CaNiCN (space group P4/nmm), O dopant on a N site (O_N), 1-in-8 replacement by SCAN → average DOS within approximately ±0.4 eV of the Fermi level 0.293 states/eV per atom